Calculated properties

crystal; space group; system; functional; remark; result
ramsdellite-type TiO₂; -; As dopant on an O site (site 1 of 2), site fraction 1/16; DFT-PBEsol; doubtful: the moment doesn't fit the electron count, so bands are partly filled on this k-mesh; "cell spin magnetic moment 0.750 μ_B; maximum atom-resolved spin moment 0.279 μ_B"
rhombohedral GaLaO₃; #167; Mo dopant on a Ga site, site fraction 1/8; vdW-DF2; -; "cell spin magnetic moment 3 μ_B; maximum atom-resolved spin moment 2.098 μ_B"
FeKSSe; #3; neutral Se vacancy, simulation box of 32 atoms; DFT (r2SCAN); -; "cell spin magnetic moment 0.000 μ_B; maximum atom-resolved spin moment 3.385 μ_B"
Cs₆OTe₂; #225; As dopant on a Te site, 25% As-doped; DD-r2SCANH; -; "cell spin magnetic moment 1 μ_B; maximum atom-resolved spin moment 0.915 μ_B"
In₃NiSc₄; #123; Sn dopant on an In site (site 1 of 2), site fraction 1/12; DFT-PBEsol; doubtful; cell spin magnetic moment 3.159 μ_B
Ge₂N₂O; #8; Ir dopant on a Ge site, site fraction 1/12; DFT-PBEsol; doubtful: it relaxed to a cell whose proportions differ from the given one's by over 8%; "cell spin magnetic moment 1 μ_B; maximum atom-resolved spin moment 0.384 μ_B"
VMg₅O₆; #12; F dopant on an O site (site 2 of 2), site fraction 1/18; r2SCAN+D3(BJ); -; "cell spin magnetic moment 10 μ_B; maximum atom-resolved spin moment 2.620 μ_B"
zircon-type ScVO4; I41/amd; Li substituting for Sc, 1 in 6; r2SCAN+rVV10; doubtful; "cell spin magnetic moment 0.499 μ_B; maximum atom-resolved spin moment 0.195 μ_B"